DFT results

Compound, Space group, Case, Theory, Result
MoAs2S, P-1, "(001)-oriented surface, slab: large", DFT (r2SCAN), adsorption energy of H by r2SCAN -0.65 eV; adsorption energy of OH by r2SCAN -0.35 eV; adsorption energy of H less that of OH by r2SCAN -0.30 eV
Pd3B, Pnma, "(010)-oriented surface, slab: large", DFT (r2SCAN), adsorption energy of H by r2SCAN -0.29 eV; adsorption energy of S by r2SCAN -0.94 eV; adsorption energy of H less that of S by r2SCAN 0.65 eV
Pd3Te2, Cmcm, (110)-oriented surface, DFT (r2SCAN), adsorption energy of H by r2SCAN -0.18 eV; adsorption energy of CO by r2SCAN -0.94 eV; adsorption energy of H less that of CO by r2SCAN 0.76 eV
SrFe2As2, I4/mmm, "(001) surface, slab: large", DFT (r2SCAN), adsorption energy of H by r2SCAN 0.47 eV; adsorption energy of CO by r2SCAN -0.64 eV; adsorption energy of H less that of CO by r2SCAN 1.12 eV
MgMoB4, Cmcm, (110)-oriented surface, DFT (r2SCAN), adsorption energy of H by r2SCAN -1.02 eV; adsorption energy of N by r2SCAN -0.76 eV; adsorption energy of H less that of N by r2SCAN -0.25 eV
Ni7CuGe2Si2, P-62m, (22-41)-oriented surface, DFT (r2SCAN), adsorption energy of H by r2SCAN -0.76 eV
MnFe6Co, P4/mmm, "(001)-oriented surface, slab: large", DFT (r2SCAN), adsorption energy of H by r2SCAN -0.65 eV; adsorption energy of N by r2SCAN -1.71 eV; adsorption energy of H less that of N by r2SCAN 1.06 eV